First-principles data

Within r²SCAN+rVV10, tantalum diselenide (No. 147) is found to have a net moment of 0.00 μB per atom.
Within HSE06 hybrid DFT, RbNaGe2O5 (P21/c) is found to have a net moment of 0.00 μB per atom.
Within r2SCAN meta-GGA, Ti12Zn8N9 (No. 147) (species: H2 O2) is found to have an energy given off on taking up H2 of 0.88 eV per molecule, a mass that the first step takes up as H2 of 0.12 %, an energy given off on taking up O2 of 9.34 eV per molecule and a mass that the first step takes up as O2 of 1.9 %.
HfNiY2O6 (No. 14) was studied in r²SCAN+U, where its energy of formation equals -3.37 eV per atom.
ordered Hg0.25Zn0.75S (No. 215) was studied in HSE06 hybrid DFT, where its computed least direct gap equals 2.44 eV.
Within r2SCAN meta-GGA, Al5Ag2Mn9 (No. 99) (remark: the magnetic order is undecided) is found to have a largest atomic moment of 3.88 μB, a magnetisation of 0.48 T and a size of the spin polarisation at Fermi level of 15 %.
La4Sr3Ge13 (No. 63) was studied in DFT (PBEsol), where its bulk modulus equals 57 GPa.
AlCd2LiTe4 (No. 31) was studied in HSE06+D3, where its energy of formation equals -0.63 eV per atom.